Computed values

crystal	symmetry	theory	V$_{zz}$(Nb) [×10²¹ V/m²]	EFG asymmetry (Nb)	modulus of the niobium nuclear quadrupole coupling e²Qq/h [MHz]	highest NQR transition frequency for Nb [MHz]	V$_{zz}$(Be) [×10²¹ V/m²]	EFG asymmetry (Be)
NbBeBi	Cmcm	r2SCAN+rVV10	2.06	0.04	15.9	2.65	0.27	0.30